First-principles data

## monoclinic TiV5C4N2 [C2, #5]
r2SCAN results
Ti–neighbour distance averaged over the 6 closest atoms: 2.099 Å
V–neighbour distance averaged over the 6 closest atoms: 2.077 Å

## monoclinic Y3ZrTi2N6 [C2/m, #12]
r2SCAN results
Ti–neighbour distance averaged over the 6 closest atoms: 2.208 Å
Zr–neighbour distance averaged over the 6 closest atoms: 2.255 Å

## orthorhombic Ti3SnO8 [Immm, #71]
HSE06 results
Ti–neighbour distance averaged over the 6 closest atoms: 1.960 Å

## monoclinic Ti3S3Se2Te [Cm, #8]
r2SCAN+D3(BJ) results
Ti–neighbour distance averaged over the 6 closest atoms: 2.519 Å

## triclinic Pb2HfTiSe6 [P-1, #2]
r2SCAN results
Ti–neighbour distance averaged over the 6 closest atoms: 2.592 Å

## monoclinic ZrTi2SSe5 [Cm, #8]
r2SCAN+D3(BJ) results
Ti–neighbour distance averaged over the 6 closest atoms: 2.542 Å

## monoclinic ZrTiMo2S8 [Cm, #8]
r2SCAN+D3(BJ) results
Ti–neighbour distance averaged over the 6 closest atoms: 2.447 Å
Zr–neighbour distance averaged over the 6 closest atoms: 2.529 Å

## monoclinic Y3Zr2TiN6 [C2/m, #12]
r2SCAN results
Ti–neighbour distance averaged over the 6 closest atoms: 2.242 Å
Zr–neighbour distance averaged over the 6 closest atoms: 2.278 Å

## orthorhombic Ca4TiSiO8 [Cmmm, #65]
HSE06 results
Ti–neighbour distance averaged over the 6 closest atoms: 1.925 Å

## ZrTiN2O [C2/m]
HSE06 results
Ti–neighbour distance averaged over the 6 closest atoms: 2.044 Å
Zr–neighbour distance averaged over the 6 closest atoms: 2.177 Å